We ran HSE06 on hexagonal AgCd₂F₁₂KLa₂ (space group P-6) and found that its energy of mixing from KLaCdF6 and AgLaCdF6 in the P-6 structure is 0.726 meV/atom.